At the MACE-MPA-0 (machine-learned potential) level, HfZr2SiO8 (space group Pmmn, orthorhombic) shows a volume of 12 Å³/atom. At the SevenNet-0+D3(BJ) (machine-learned potential) level, Si2HCl5 (space group P21/c, monoclinic) (+1.2% [001] uniaxial strain) shows a volume of 27 Å³/atom. According to DFT-LDA, InLaAu2Zn2 (space group C2/m, monoclinic) has a volume of 20 Å³/atom. At the SevenNet-l3i5 (machine-learned potential) level, Fe6CoPt2Ni (space group P4mm, tetragonal) (at a pressure of 2.5 GPa) shows a volume of 12 Å³/atom. At the HSE06 hybrid DFT level, Zr2O (space group P42/mnm, tetragonal) shows a volume of 16 Å³/atom. At the DFT (PBEsol) level, MgIn2SeSTe2 (space group Pc, monoclinic) shows a volume of 31 Å³/atom. According to r²SCAN+D3(BJ), krypton difluoride (space group Fm-3m, cubic) has a volume of 18 Å³/atom. According to DFT (PBEsol), Fe3AlGe2 (space group P6/mmm, hexagonal) (AFM stacking of FM (0001) layers) has a volume of 14 Å³/atom.